DFT results

## Cu3PS4 in P63mc
HSE06 results
calculated band gap: 1.57 eV